Calculations on a neutral vacancy on the N sublattice (v$_{N}$) (next to 4 Hf, 1 Ti and 1 V) in HfTi$_2$VN$_4$ (hafnium titanium vanadium nitride) in P4mm (32-atom host supercell, chemical potentials taken from the elemental phases) with MACE-MPA-0 (machine-learned potential) yield a defect formation energy of 3.0 eV.